Calculated properties

[r2SCAN] cubic ruthenium monoaluminide (Pm3̄m, #221), shear plane (112), shear direction [111̄], remaining stresses zero (remark: run without spin, though a magnetic state lies lower at the highest stress): bond distance r_Ru–Al (bond with the largest elongation, shear strain 17.5%) = 2.786 Å